Formula & Space group & Theory & Result \\
\hline
La2Pt3AuZn4 & P-4m2 & r²SCAN & DOS at the Fermi level (SOC included) 0.52 per eV per atom \\
cesium titanium oxide Cs$_{2}$Ti$_{5}$O$_{11}$ & C2/m & r²SCAN & elastic tensor component C$_{11}$ 42.3 GPa; elastic tensor component C$_{12}$ 30.6 GPa; elastic tensor component C$_{13}$ 43.4 GPa; elastic tensor component C$_{22}$ 184 GPa; elastic tensor component C$_{23}$ 44.5 GPa; elastic tensor component C$_{33}$ 109 GPa \\
Cr2RuSe4 & P-1 & r²SCAN & band gap pressure coefficient 13.2 meV/GPa; calculated slope of E$_{g}$ versus the natural logarithm of volume -0.50 eV; calculated change in the smallest direct energy gap per unit volumetric strain 0.48 eV; d(log moment)/d(log volume) 0.86; hydrostatic bulk modulus 37.6 GPa \\
CrFe2Co & P4/mmm & r²SCAN & DOS(E$_{F}$) 0.63 per eV per atom \\